DFT results

orthorhombic Au₂Sb (Cmcm) / r²SCAN / ρλ along the worst axis 13.2 ×10⁻¹⁶ Ω m²